DFT results

We ran PBEsol on cubic IrNbTa2 (space group Fm-3m) and found that its DOS within ~0.2 eV of E_F is 0.447 states/eV per atom, its ⟨v_F⟩ is 3.561 10⁵ m/s, its polarization-averaged intraband plasma energy is 3.597 eV and its product of resistivity and electron mean free path, averaged over directions is 21.30 10⁻¹⁶ Ω m².
We ran r2SCAN on rhombohedral GaGeSb2 (space group R-3m) and found that its DOS within ~0.2 eV of E_F is 0.479 states/eV per atom and its ⟨v_F⟩ is 11.32 10⁵ m/s.
When tetragonal LiIr3 (space group P4/mmm) is calculated with LDA (remark: doubtful), the DOS within ~0.2 eV of E_F is 0.675 states/eV per atom.
We ran HSE06 on D022 VPt3 (space group I4/mmm) (+2% biaxial strain in the (100) plane) and found that its DOS within ~0.2 eV of E_F is 0.608 states/eV per atom, its near-E_F spin polarization is 51.87 %, its maximum local spin moment is 1.957 Bohr magnetons, its strain energy E_s is 10.88 meV per atom and its half-trace of the in-plane stress tensor (compression negative) is 5.577 GPa. Experiment gives unstrained VPt3 (phase not stated) an ordered moment of 1 μB (for V, 1.7 K, atomically ordered).
When cubic BiAlNb6 (space group Pm-3) is calculated with vdW-DF3-opt1, the DOS within ~0.2 eV of E_F is 1.301 states/eV per atom.
We ran r2SCAN+rVV10 on ZrFe4Au (space group F-43m) (-0.5% biaxial strain in the (001) plane) and found that its DOS within ~0.2 eV of E_F is 0.441 states/eV per atom, its near-E_F spin polarization is -19.81 % and its maximum local spin moment is 2.644 Bohr magnetons.
We ran PBEsol on tetragonal Zn2IrAl (space group I-4m2) and found that its DOS within ~0.2 eV of E_F is 0.306 states/eV per atom, its ⟨v_F⟩ is 5.990 10⁵ m/s, its G_H is 80.10 GPa, its polycrystalline Young's modulus (Hill) is 208.0 GPa, its C11 is 241.4 GPa and its C12 is 156.5 GPa.
We ran HSE12s on orthorhombic In2Na4PSb (space group Amm2) and found that its DOS within ~0.2 eV of E_F is 0.457 states/eV per atom.
When tetragonal Cu4Au2Pt (space group I4/mmm) is calculated with r2SCAN, the DOS within ~0.2 eV of E_F is 0.300 states/eV per atom.
When tetragonal Ga2CuHf (space group P4/mmm) is calculated with r2SCAN-L, the DOS within ~0.2 eV of E_F is 0.315 states/eV per atom and the ⟨v_F⟩ is 6.855 10⁵ m/s.
We ran HSE06 on monoclinic ZnPd (space group C2/m) and found that its DOS within ~0.2 eV of E_F is 0.225 states/eV per atom and its ⟨v_F⟩ is 10.74 10⁵ m/s.
When tetragonal Rh2MoW (space group I4/mmm) is calculated with PBEsol, the DOS within ~0.2 eV of E_F is 0.497 states/eV per atom, the ⟨v_F⟩ is 6.997 10⁵ m/s, the G_H is 166.6 GPa, the polycrystalline Young's modulus (Hill) is 423.9 GPa, the C11 is 438.6 GPa and the C12 is 281.7 GPa.
When orthorhombic SnGaAg (space group Fmmm) is calculated with r2SCAN, the DOS within ~0.2 eV of E_F is 0.380 states/eV per atom, the polarization-averaged intraband plasma energy is 7.187 eV and the product of resistivity and electron mean free path, averaged over directions is 10.55 10⁻¹⁶ Ω m².
When trigonal SnGeSi (space group P-3m1) ((0001) biaxial strain, ε = +3%) is calculated with HSEsol, the DOS within ~0.2 eV of E_F is 0.030 states/eV per atom.
When cubic ZnCuYMg (space group F-43m) is calculated with LDA, the DOS within ~0.2 eV of E_F is 0.518 states/eV per atom and the ⟨v_F⟩ is 5.168 10⁵ m/s.
When cubic AlNiGe (space group F-43m) is calculated with rev-vdW-DF2, the DOS within ~0.2 eV of E_F is 0.355 states/eV per atom and the ⟨v_F⟩ is 8.724 10⁵ m/s.
We ran r2SCAN+SOC on trigonal SnInAuPt3 (space group P3m1) and found that its DOS within ~0.2 eV of E_F is 0.400 states/eV per atom.
When tetragonal Zn6ZrMg (space group P4/mmm) is calculated with MS-B86bl, the DOS within ~0.2 eV of E_F is 0.533 states/eV per atom.
When hexagonal Ga3Pd2La (space group P6/mmm) is calculated with PBEsol, the DOS within ~0.2 eV of E_F is 0.403 states/eV per atom, the polarization-averaged intraband plasma energy is 5.654 eV, the in-plane Drude plasma frequency is 5.947 eV, the intraband plasma energy for polarisation parallel to the c axis is 5.016 eV, the product of resistivity and electron mean free path, averaged over directions is 11.88 10⁻¹⁶ Ω m² and the (ρλ)_ab is 10.48 10⁻¹⁶ Ω m².
When Ni2Ga2Sn (space group P-3m1) is calculated with r2SCAN, the DOS within ~0.2 eV of E_F is 0.252 states/eV per atom, the polarization-averaged intraband plasma energy is 5.192 eV, the in-plane Drude plasma frequency is 5.569 eV, the intraband plasma energy for polarisation parallel to the c axis is 4.341 eV, the product of resistivity and electron mean free path, averaged over directions is 14.66 10⁻¹⁶ Ω m² and the (ρλ)_ab is 12.95 10⁻¹⁶ Ω m².
We ran PBEsol on tetragonal ZnTa (space group P4/mmm) and found that its DOS within ~0.2 eV of E_F is 0.399 states/eV per atom, its ⟨v_F⟩ is 6.782 10⁵ m/s, its G_H is 78.86 GPa, its polycrystalline Young's modulus (Hill) is 205.3 GPa, its C11 is 316.3 GPa and its C12 is 95.23 GPa.
When Mg6GaAl (space group Amm2) is calculated with r2SCAN+rVV10 (remark: doubtful), the DOS within ~0.2 eV of E_F is 0.451 states/eV per atom.
When rhombohedral In2SiS (space group R-3m) is calculated with WC, the DOS within ~0.2 eV of E_F is 0.425 states/eV per atom and the ⟨v_F⟩ is 7.774 10⁵ m/s.
We ran r2SCAN+SOC on rhombohedral InMo2C (space group R3m) and found that its DOS within ~0.2 eV of E_F is 0.555 states/eV per atom and its ⟨v_F⟩ is 4.543 10⁵ m/s.
We ran LAK on TaTiSi2 (space group Pmn21) and found that its DOS within ~0.2 eV of E_F is 0.463 states/eV per atom.
We ran LDA on orthorhombic Pt2V (space group Cmcm) and found that its DOS within ~0.2 eV of E_F is 0.934 states/eV per atom.
We ran optB86b-vdW on orthorhombic PtTa3N (space group Pmmm) (same cell size and shape as V3PtN) and found that its DOS within ~0.2 eV of E_F is 0.597 states/eV per atom.
When Sc4InAl (space group P-6m2) is calculated with HSE06, the DOS within ~0.2 eV of E_F is 0.967 states/eV per atom.
We ran PBEsol on monoclinic TaHfTiGe6 (space group P2) (P = 1.5 GPa) and found that its DOS within ~0.2 eV of E_F is 0.298 states/eV per atom.
We ran rSCAN on Mo2Pb3Sb (space group Fmm2) (on the lattice of Mo2Sn3Sb) and found that its DOS within ~0.2 eV of E_F is 0.495 states/eV per atom.
We ran PBEsol on cubic AlLu (space group Pm-3m) (uniaxial [001] strain of -1.6%) and found that its DOS within ~0.2 eV of E_F is 0.400 states/eV per atom, its ⟨v_F⟩ is 6.352 10⁵ m/s, its strain energy E_s is 0.560 meV per atom and its uniaxial stress (+ tensile, − compressive) is -0.606 GPa.
When monoclinic SnPd8Ge (space group C2/m) is calculated with HSE06, the DOS within ~0.2 eV of E_F is 0.297 states/eV per atom.